Simulation summary

| Formula | System | Functional | Remark | +1/0 trap level above the GaAs valence band edge [eV] | 0/-1 trap level above the GaAs valence band edge [eV] |
|---|---|---|---|---|---|
| As vacancy with added O near the Al₂O₃/Ga-terminated GaAs(001) interface | 1.7 Å inside GaAs from interface 1, the cation-terminated top GaAs (001) surface capped by Al₂O₃ | HISS | one site in one model; a metastable level in HSE06; the same calculation in HSE06 missed its lab check | 1.33 | 1.28 |